GGA-PBEsol run on BaPbSn2S6 (space group P4/mmm) finished: ρ_calc = 5.207 g/cm^3, mean distance to the closest neighbouring atom = 2.683 Å, lattice parameter a = 4.972 Å, lattice parameter c = 9.989 Å, average of the 2 shortest interatomic distances from the S site = 2.503 Å